Simulation summary

Calculations on the reaction O-Ni(C5H5)* + N2H4 → O-Ni(NHNH2)* + CpH (co-reactant's ligand exchange; following O-H* + NiCp2 → O-Ni(C5H5)* + CpH; the grafted Ni is bonded to one O of the surface) on α-cristobalite SiO2(101) with 4.9 Q3 silanols (single Si-OH) per nm² (1.63 nm² cell) with r2SCAN+rVV10 (remark: not checked against measurements) yield an adsorption energy before reaction (negative if bound) of -1.26 eV, a reaction energy from separated reactants to separated products of 0.51 eV, a ΔE_rxn from the separated reactants to the adsorbed products, prior to desorption of 0.25 eV and a desorption energy E_des (gaseous product) of 0.26 eV.